HSE12s predicts that substitutional Mn on the Na site in juangodoyite Na₂CuC₂O₆ (substituted fraction x = 1/8) has a calculated ε(lowest unoccupied) − ε(highest occupied) of 1.108 eV, a net magnetic moment of the simulation cell (spin only) of 8 Bohr magnetons and a largest on-site spin moment of 4.489 Bohr magnetons. r²SCAN+rVV10 gives substitutional Cd on the Al site in orthorhombic silver aluminum oxide (substituted fraction x = 1/8) a calculated ε(lowest unoccupied) − ε(highest occupied) of 0.000 eV.